Relaxed structures from a DFT study of Co on Ir's site at the 1/2⟨110⟩ 60° dislocation in Ir (Fm-3m)

They can include metastable forms and reference structures, such as a clean host or a free molecule. Learned potentials proposed many of the starting structures, and made any amorphous part.

The defect in the dipole's cell (CoIr629, net moment 0.7 μB), relaxed in PBEsol with the first 417 atoms held:
630
Lattice="41.2196 0 -0.6772 1.2199 26.5685 0.7014 0 0 8.1259" pbc="T T T"
Ir 34.02 0.874 -0.262
Ir 29.19 1.041 -0.292
Ir 24.336 1.26 -0.314
Ir 38.848 0.854 -0.192
Ir 35.643 3.057 -0.193
Ir 30.854 3.17 -0.224
Ir 26.027 3.374 -0.24
Ir 32.51 5.323 -0.163
Ir 27.737 5.492 -0.171
Ir 22.82 5.698 -0.175
Ir 40.429 3.069 -0.131
Ir 37.247 5.254 -0.142
Ir 24.94 7.872 -0.109
Ir 20.484 8.04 -0.073
Ir 26.536 10.019 -0.053
Ir 16.011 7.983 0.024
Ir 21.998 10.23 -0.01
Ir 23.564 12.403 0.025
Ir 17.475 10.246 0.074
Ir 19.005 12.484 0.07
Ir 15.953 14.682 0.139
Ir 20.551 14.695 0.09
Ir 22.118 16.889 0.12
Ir 12.946 10.178 0.213
Ir 14.444 12.432 0.158
Ir 11.351 14.57 0.23
Ir 23.715 19.074 0.159
Ir 25.382 21.24 0.206
Ir 11.497 7.925 0.259
Ir 9.859 12.287 0.304
Ir 27.056 23.379 0.269
Ir 28.732 25.497 0.338
Ir 23.893 25.694 0.313
Ir 8.376 9.992 0.387
Ir 5.27 12.09 0.448
Ir 6.76 14.384 0.36
Ir 2.274 7.549 0.544
Ir 6.922 7.704 0.468
Ir 3.773 9.811 0.503
Ir 2.463 0.949 0.604
Ir 3.997 3.19 0.607
Ir 0.762 5.301 0.563
Ir 5.506 5.436 0.586
Ir 7.292 1.122 0.678
Ir 8.803 3.365 0.669
Ir 10.305 5.602 0.677
Ir 12.145 1.304 0.775
Ir 17.028 1.386 0.948
Ir 13.699 3.519 0.879
Ir 21.9 1.357 1.022
Ir 18.641 3.585 1.041
Ir 36.431 0.846 1.119
Ir 31.609 0.943 1.074
Ir 26.766 1.15 1.052
Ir 33.252 3.097 1.143
Ir 28.447 3.265 1.122
Ir 23.597 3.489 1.104
Ir 15.245 5.711 1.092
Ir 38.034 3.048 1.187
Ir 34.88 5.274 1.2
Ir 39.614 5.263 1.228
Ir 30.131 5.398 1.186
Ir 25.317 5.599 1.183
Ir 20.22 5.746 1.175
Ir 27.206 7.746 1.238
Ir 18.258 8.008 1.315
Ir 22.705 7.995 1.259
Ir 24.265 10.141 1.319
Ir 2.131 25.277 1.271
Ir 19.733 10.259 1.379
Ir 21.284 12.469 1.398
Ir 22.851 14.649 1.43
Ir 5.482 23.209 1.39
Ir 6.988 25.452 1.382
Ir 13.752 7.978 1.495
Ir 15.216 10.219 1.49
Ir 16.726 12.467 1.462
Ir 13.652 14.636 1.533
Ir 18.251 14.704 1.465
Ir 24.428 16.827 1.468
Ir 15.171 16.891 1.512
Ir 19.802 16.921 1.481
Ir 12.038 19.034 1.535
Ir 16.707 19.131 1.51
Ir 21.382 19.122 1.511
Ir 8.789 21.141 1.481
Ir 13.537 21.285 1.504
Ir 18.272 21.353 1.531
Ir 10.291 23.387 1.456
Ir 15.081 23.522 1.514
Ir 11.82 25.629 1.454
Ir 12.154 12.372 1.579
Ir 9.054 14.484 1.645
Ir 10.546 16.768 1.584
Ir 7.398 18.868 1.626
Ir 23.007 21.306 1.554
Ir 24.653 23.467 1.613
Ir 19.867 23.557 1.579
Ir 16.652 25.742 1.564
Ir 21.483 25.749 1.647
Ir 9.222 7.81 1.74
Ir 10.664 10.097 1.656
Ir 7.565 12.187 1.735
Ir 5.95 16.577 1.71
Ir 26.309 25.604 1.682
Ir 6.079 9.893 1.807
Ir 0.049 0.886 1.904
Ir 1.602 3.119 1.934
Ir 3.131 5.362 1.928
Ir 4.603 7.618 1.871
Ir 4.875 1.031 1.997
Ir 6.399 3.274 1.99
Ir 7.892 5.521 1.958
Ir 9.719 1.218 2.072
Ir 11.224 3.461 2.081
Ir 14.583 1.353 2.225
Ir 19.468 1.397 2.347
Ir 16.165 3.555 2.34
Ir 12.782 5.647 2.277
Ir 34.02 0.874 2.447
Ir 29.19 1.041 2.416
Ir 24.336 1.26 2.395
Ir 21.138 3.581 2.435
Ir 38.848 0.854 2.517
Ir 35.643 3.057 2.515
Ir 30.854 3.17 2.485
Ir 26.027 3.374 2.469
Ir 32.51 5.323 2.546
Ir 27.737 5.492 2.538
Ir 17.706 5.741 2.507
Ir 22.82 5.698 2.534
Ir 40.429 3.069 2.577
Ir 37.247 5.254 2.567
Ir 24.94 7.872 2.6
Ir 20.484 8.04 2.636
Ir 16.011 7.983 2.732
Ir 26.536 10.019 2.656
Ir 21.998 10.23 2.698
Ir 23.564 12.403 2.733
Ir 4.559 25.355 2.693
Ir 17.475 10.246 2.783
Ir 19.005 12.484 2.778
Ir 15.953 14.682 2.848
Ir 20.551 14.695 2.799
Ir 17.486 16.921 2.847
Ir 22.118 16.889 2.828
Ir 6.395 21.055 2.807
Ir 11.166 21.22 2.848
Ir 7.888 23.301 2.78
Ir 12.688 23.464 2.837
Ir 9.407 25.544 2.772
Ir 12.946 10.178 2.922
Ir 14.444 12.432 2.867
Ir 11.351 14.57 2.938
Ir 12.857 16.839 2.896
Ir 9.711 18.96 2.923
Ir 14.371 19.093 2.871
Ir 19.045 19.142 2.863
Ir 23.715 19.074 2.867
Ir 25.382 21.24 2.915
Ir 15.905 21.333 2.87
Ir 20.639 21.343 2.898
Ir 17.475 23.554 2.904
Ir 14.233 25.7 2.857
Ir 11.497 7.925 2.968
Ir 9.859 12.287 3.013
Ir 8.244 16.68 2.993
Ir 27.056 23.379 2.977
Ir 22.258 23.529 2.953
Ir 28.732 25.497 3.046
Ir 23.893 25.694 3.022
Ir 19.07 25.762 2.969
Ir 8.376 9.992 3.096
Ir 6.76 14.384 3.069
Ir 6.922 7.704 3.177
Ir 3.773 9.811 3.212
Ir 5.27 12.09 3.156
Ir 2.463 0.949 3.312
Ir 3.997 3.19 3.316
Ir 0.762 5.301 3.272
Ir 5.506 5.436 3.295
Ir 2.274 7.549 3.253
Ir 7.292 1.122 3.386
Ir 8.803 3.365 3.377
Ir 10.305 5.602 3.386
Ir 12.145 1.304 3.484
Ir 13.699 3.519 3.587
Ir 17.028 1.386 3.657
Ir 21.9 1.357 3.731
Ir 18.641 3.585 3.749
Ir 36.431 0.846 3.828
Ir 31.609 0.943 3.783
Ir 26.766 1.15 3.761
Ir 28.447 3.265 3.831
Ir 23.597 3.489 3.813
Ir 15.245 5.711 3.801
Ir 38.034 3.048 3.895
Ir 33.252 3.097 3.852
Ir 34.88 5.274 3.908
Ir 39.614 5.263 3.937
Ir 30.131 5.398 3.894
Ir 25.317 5.599 3.892
Ir 20.22 5.746 3.883
Ir 27.206 7.746 3.947
Ir 18.258 8.008 4.023
Ir 22.705 7.995 3.968
Ir 24.265 10.141 4.028
Ir 2.131 25.277 3.98
Ir 19.733 10.259 4.088
Ir 21.284 12.469 4.106
Ir 22.851 14.649 4.139
Ir 5.482 23.209 4.098
Ir 6.988 25.452 4.091
Ir 13.752 7.978 4.203
Ir 15.216 10.219 4.199
Ir 16.726 12.467 4.17
Ir 13.652 14.636 4.241
Ir 18.251 14.704 4.174
Ir 24.428 16.827 4.177
Ir 15.171 16.891 4.221
Ir 19.802 16.921 4.19
Ir 12.038 19.034 4.244
Ir 16.707 19.132 4.218
Ir 21.382 19.122 4.219
Ir 8.789 21.141 4.19
Ir 13.537 21.285 4.213
Ir 18.272 21.353 4.239
Ir 10.291 23.387 4.164
Ir 15.081 23.522 4.222
Ir 11.82 25.629 4.163
Ir 12.154 12.372 4.288
Ir 10.546 16.768 4.292
Ir 7.398 18.868 4.335
Ir 23.007 21.306 4.263
Ir 24.653 23.467 4.322
Ir 19.867 23.557 4.287
Ir 16.652 25.742 4.273
Ir 9.222 7.81 4.449
Ir 10.664 10.097 4.365
Ir 7.565 12.187 4.444
Ir 9.054 14.484 4.353
Ir 5.95 16.577 4.419
Ir 26.309 25.604 4.39
Ir 21.483 25.749 4.355
Ir 6.079 9.893 4.516
Ir 0.049 0.886 4.613
Ir 1.602 3.119 4.642
Ir 3.131 5.362 4.637
Ir 4.603 7.618 4.579
Ir 4.875 1.031 4.705
Ir 6.399 3.274 4.699
Ir 7.892 5.521 4.667
Ir 9.719 1.218 4.78
Ir 11.224 3.461 4.79
Ir 14.583 1.353 4.933
Ir 16.165 3.555 5.048
Ir 12.782 5.647 4.985
Ir 29.19 1.041 5.125
Ir 24.336 1.26 5.103
Ir 19.468 1.397 5.056
Ir 21.138 3.581 5.144
Ir 34.02 0.874 5.156
Ir 38.848 0.854 5.226
Ir 35.643 3.057 5.224
Ir 30.854 3.17 5.194
Ir 26.027 3.374 5.178
Ir 27.737 5.492 5.246
Ir 17.706 5.741 5.216
Ir 22.82 5.698 5.243
Ir 40.429 3.069 5.286
Ir 32.51 5.323 5.254
Ir 37.247 5.254 5.275
Ir 24.94 7.872 5.308
Ir 20.484 8.04 5.344
Ir 16.011 7.983 5.441
Ir 26.536 10.019 5.365
Ir 21.998 10.23 5.407
Ir 23.564 12.403 5.442
Ir 4.559 25.355 5.402
Ir 17.475 10.246 5.492
Ir 19.005 12.484 5.487
Ir 20.551 14.695 5.508
Ir 22.118 16.889 5.537
Ir 6.395 21.055 5.516
Ir 7.888 23.301 5.489
Ir 12.688 23.464 5.546
Ir 9.407 25.544 5.481
Ir 12.946 10.178 5.63
Ir 14.444 12.432 5.576
Ir 11.351 14.57 5.647
Ir 15.953 14.682 5.556
Ir 12.857 16.839 5.605
Ir 17.486 16.921 5.556
Ir 9.711 18.96 5.631
Ir 14.371 19.093 5.58
Ir 19.045 19.142 5.572
Ir 23.715 19.074 5.576
Ir 11.166 21.22 5.557
Ir 25.382 21.24 5.623
Ir 15.905 21.333 5.579
Ir 20.639 21.343 5.607
Ir 17.475 23.554 5.613
Ir 14.233 25.7 5.565
Ir 11.497 7.925 5.676
Ir 9.859 12.287 5.722
Ir 8.244 16.68 5.702
Ir 27.056 23.379 5.686
Ir 22.258 23.529 5.662
Ir 23.893 25.694 5.73
Ir 19.07 25.762 5.678
Ir 8.376 9.992 5.804
Ir 6.76 14.384 5.778
Ir 28.732 25.497 5.755
Ir 6.922 7.704 5.885
Ir 3.773 9.811 5.921
Ir 5.27 12.09 5.865
Ir 2.463 0.949 6.021
Ir 3.997 3.19 6.024
Ir 0.762 5.301 5.981
Ir 5.506 5.436 6.003
Ir 2.274 7.549 5.961
Ir 7.292 1.122 6.095
Ir 8.803 3.365 6.086
Ir 10.305 5.602 6.094
Ir 12.145 1.304 6.192
Ir 13.699 3.519 6.296
Ir 17.028 1.386 6.366
Ir 21.9 1.357 6.439
Ir 36.431 0.846 6.537
Ir 31.609 0.943 6.492
Ir 26.766 1.15 6.47
Ir 28.447 3.265 6.539
Ir 23.597 3.489 6.521
Ir 18.641 3.585 6.458
Ir 15.245 5.711 6.509
Ir 38.034 3.048 6.604
Ir 33.252 3.097 6.561
Ir 34.88 5.274 6.617
Ir 39.614 5.263 6.645
Ir 30.131 5.398 6.603
Ir 25.317 5.599 6.6
Ir 20.22 5.746 6.592
Ir 27.206 7.746 6.655
Ir 18.258 8.008 6.732
Ir 22.705 7.995 6.677
Ir 24.265 10.141 6.737
Ir 2.131 25.277 6.689
Ir 19.733 10.259 6.796
Ir 21.284 12.469 6.815
Ir 22.851 14.649 6.848
Ir 5.482 23.209 6.807
Ir 6.988 25.452 6.799
Ir 13.752 7.978 6.912
Ir 15.216 10.219 6.908
Ir 16.726 12.467 6.879
Ir 18.251 14.704 6.882
Ir 24.428 16.827 6.886
Ir 15.171 16.891 6.929
Ir 19.802 16.921 6.899
Ir 16.707 19.132 6.927
Ir 21.382 19.122 6.928
Ir 8.789 21.141 6.899
Ir 13.537 21.285 6.922
Ir 18.272 21.353 6.948
Ir 10.291 23.387 6.873
Ir 15.081 23.522 6.931
Ir 11.82 25.629 6.871
Ir 12.154 12.372 6.997
Ir 13.652 14.636 6.95
Ir 10.546 16.768 7.001
Ir 7.398 18.868 7.043
Ir 12.038 19.034 6.952
Ir 23.007 21.306 6.971
Ir 24.653 23.467 7.03
Ir 19.867 23.557 6.996
Ir 16.652 25.742 6.982
Ir 10.664 10.097 7.074
Ir 9.054 14.484 7.062
Ir 5.95 16.577 7.128
Ir 26.309 25.604 7.099
Ir 21.483 25.749 7.064
Ir 9.222 7.81 7.158
Ir 6.079 9.893 7.224
Ir 7.565 12.187 7.153
Ir 0.049 0.886 7.322
Ir 3.131 5.362 7.346
Ir 4.603 7.618 7.288
Ir 4.875 1.031 7.414
Ir 1.602 3.119 7.351
Ir 6.399 3.274 7.407
Ir 7.892 5.521 7.376
Ir 9.719 1.218 7.489
Ir 11.224 3.461 7.498
Ir 14.583 1.353 7.642
Ir 12.782 5.647 7.694
Ir 19.468 1.397 7.765
Ir 16.165 3.555 7.757
Ir 21.138 3.581 7.852
Ir 17.706 5.741 7.925
Ir 4.559 25.355 8.11
Ir 6.395 21.055 8.225
Ir 7.888 23.301 8.198
Ir 9.407 25.544 8.19
Ir 12.857 16.839 8.313
Ir 17.486 16.921 8.265
Ir 9.711 18.96 8.34
Ir 14.371 19.093 8.289
Ir 19.045 19.142 8.28
Ir 11.166 21.22 8.266
Ir 15.905 21.333 8.287
Ir 20.639 21.343 8.316
Ir 12.688 23.464 8.254
Ir 17.475 23.554 8.321
Ir 14.233 25.7 8.274
Ir 8.244 16.68 8.411
Ir 22.258 23.529 8.371
Ir 19.07 25.762 8.387
Ir 34.148 7.5 -0.119
Ir 38.821 7.469 -0.115
Ir 29.502 7.641 -0.119
Ir 35.734 9.696 -0.086
Ir 40.366 9.703 -0.111
Ir 31.117 9.816 -0.072
Ir 37.289 11.905 -0.064
Ir 38.817 14.133 -0.054
Ir 40.33 16.379 -0.074
Ir 41.8 18.626 -0.057
Ir 32.698 11.993 -0.032
Ir 28.12 12.184 -0.007
Ir 34.278 14.173 0.002
Ir 29.714 14.353 0.037
Co 35.821 16.348 0.029
Ir 25.147 14.571 0.064
Ir 31.299 16.51 0.081
Ir 26.731 16.741 0.107
Ir 32.877 18.649 0.14
Ir 37.293 18.55 0.086
Ir 28.347 18.903 0.157
Ir 35.219 20.863 0.217
Ir 30.176 21.049 0.211
Ir 40.234 20.882 0.269
Ir 36.83 23.011 0.337
Ir 31.897 23.16 0.285
Ir 3.661 16.477 0.445
Ir 38.461 25.211 0.425
Ir 33.594 25.28 0.364
Ir 2.169 14.212 0.516
Ir 41.778 23.073 0.464
Ir 0.669 11.953 0.553
Ir 36.483 7.47 1.238
Ir 41.158 7.497 1.235
Ir 31.819 7.56 1.234
Ir 33.421 9.738 1.276
Ir 38.05 9.683 1.259
Ir 28.819 9.906 1.289
Ir 34.993 11.928 1.306
Ir 39.588 11.915 1.264
Ir 30.403 12.075 1.334
Ir 36.537 14.148 1.318
Ir 41.099 14.16 1.254
Ir 38.049 16.348 1.316
Ir 3.972 20.984 1.347
Ir 25.842 12.3 1.363
Ir 31.992 14.243 1.374
Ir 27.434 14.468 1.406
Ir 33.59 16.401 1.393
Ir 39.542 18.618 1.393
Ir 29.021 16.634 1.451
Ir 35.1 18.555 1.469
Ir 30.629 18.786 1.506
Ir 26.04 19 1.514
Ir 32.635 20.937 1.566
Ir 37.766 20.851 1.585
Ir 27.769 21.151 1.565
Ir 29.471 23.273 1.631
Ir 34.34 23.049 1.658
Ir 39.313 23.038 1.738
Ir 36.027 25.216 1.744
Ir 31.159 25.386 1.703
Ir 4.464 14.287 1.794
Ir 40.906 25.24 1.844
Ir 1.461 9.748 1.895
Ir 2.971 12.012 1.86
Ir 1.38 16.411 1.887
Ir 2.836 18.653 1.85
Ir 1.474 20.935 2.421
Ir 34.148 7.501 2.59
Ir 38.821 7.469 2.594
Ir 29.502 7.642 2.589
Ir 35.734 9.694 2.622
Ir 40.365 9.703 2.598
Ir 31.114 9.811 2.636
Ir 37.289 11.91 2.638
Ir 40.325 16.377 2.625
Ir 41.8 18.626 2.649
Ir 32.695 11.986 2.676
Ir 28.12 12.184 2.702
Ir 38.817 14.135 2.653
Ir 34.27 14.162 2.708
Ir 29.714 14.353 2.744
Ir 35.823 16.35 2.726
Ir 3.045 23.113 2.667
Ir 25.148 14.571 2.773
Ir 31.304 16.51 2.781
Ir 26.733 16.741 2.816
Ir 37.309 18.567 2.794
Ir 32.873 18.651 2.85
Ir 28.348 18.903 2.867
Ir 35.205 20.865 2.925
Ir 30.176 21.048 2.919
Ir 40.235 20.88 2.979
Ir 36.826 23.008 3.046
Ir 31.898 23.159 2.994
Ir 5.104 18.754 3.079
Ir 38.459 25.21 3.134
Ir 33.595 25.279 3.073
Ir 2.168 14.212 3.225
Ir 3.66 16.477 3.154
Ir 41.777 23.072 3.172
Ir 0.669 11.953 3.261
Ir 36.484 7.471 3.946
Ir 41.158 7.497 3.943
Ir 31.818 7.559 3.943
Ir 33.421 9.739 3.984
Ir 38.047 9.693 3.967
Ir 28.818 9.906 3.998
Ir 34.993 11.927 4.016
Ir 39.589 11.915 3.973
Ir 30.402 12.076 4.043
Ir 36.546 14.125 4.041
Ir 41.099 14.161 3.963
Ir 38.08 16.348 4.045
Ir 25.842 12.301 4.071
Ir 31.991 14.243 4.084
Ir 27.436 14.469 4.114
Ir 33.562 16.408 4.122
Ir 39.545 18.615 4.103
Ir 3.973 20.984 4.056
Ir 29.031 16.632 4.159
Ir 35.093 18.566 4.184
Ir 30.63 18.787 4.217
Ir 26.04 19 4.222
Ir 37.765 20.85 4.292
Ir 32.629 20.939 4.275
Ir 27.77 21.152 4.273
Ir 29.471 23.274 4.339
Ir 34.344 23.045 4.367
Ir 39.312 23.037 4.447
Ir 31.16 25.386 4.411
Ir 4.464 14.288 4.503
Ir 36.026 25.214 4.453
Ir 1.46 9.748 4.604
Ir 2.971 12.012 4.569
Ir 1.369 16.411 4.596
Ir 2.834 18.652 4.558
Ir 40.905 25.239 4.553
Ir 1.476 20.936 5.129
Ir 34.148 7.501 5.299
Ir 38.821 7.47 5.301
Ir 29.502 7.641 5.298
Ir 35.734 9.694 5.332
Ir 40.365 9.703 5.305
Ir 31.114 9.811 5.344
Ir 37.29 11.907 5.356
Ir 32.694 11.986 5.386
Ir 28.12 12.184 5.411
Ir 38.819 14.134 5.364
Ir 34.27 14.161 5.423
Ir 40.327 16.378 5.351
Ir 41.801 18.627 5.361
Ir 3.046 23.114 5.376
Ir 29.714 14.353 5.455
Ir 25.148 14.571 5.481
Ir 35.824 16.348 5.454
Ir 31.305 16.511 5.507
Ir 26.733 16.741 5.524
Ir 37.309 18.569 5.51
Ir 32.88 18.651 5.56
Ir 28.347 18.903 5.574
Ir 35.19 20.855 5.646
Ir 30.176 21.048 5.628
Ir 40.234 20.88 5.687
Ir 31.898 23.159 5.702
Ir 5.103 18.755 5.786
Ir 36.822 23.002 5.754
Ir 38.457 25.209 5.842
Ir 33.595 25.28 5.782
Ir 2.168 14.212 5.933
Ir 3.659 16.477 5.862
Ir 41.777 23.072 5.881
Ir 0.669 11.953 5.97
Ir 36.483 7.47 6.655
Ir 41.158 7.497 6.652
Ir 31.818 7.559 6.652
Ir 33.421 9.738 6.693
Ir 38.05 9.683 6.676
Ir 28.819 9.906 6.707
Ir 34.993 11.927 6.727
Ir 39.589 11.914 6.682
Ir 41.1 14.16 6.672
Ir 30.402 12.075 6.751
Ir 25.842 12.3 6.78
Ir 36.541 14.135 6.758
Ir 31.992 14.243 6.794
Ir 27.434 14.468 6.823
Ir 38.053 16.349 6.775
Ir 33.592 16.4 6.849
Ir 39.542 18.617 6.815
Ir 3.973 20.984 6.765
Ir 29.021 16.633 6.868
Ir 35.109 18.532 6.912
Ir 30.63 18.786 6.924
Ir 26.04 19 6.931
Ir 37.764 20.849 7.005
Ir 32.633 20.937 6.984
Ir 27.769 21.151 6.982
Ir 29.471 23.274 7.048
Ir 34.339 23.048 7.076
Ir 31.159 25.387 7.12
Ir 4.463 14.288 7.211
Ir 39.313 23.038 7.155
Ir 36.026 25.215 7.161
Ir 1.46 9.748 7.312
Ir 2.971 12.012 7.277
Ir 1.38 16.411 7.304
Ir 2.836 18.653 7.268
Ir 40.906 25.239 7.261
Ir 1.475 20.935 7.837
Ir 3.045 23.114 8.085
Ir 5.104 18.755 8.496
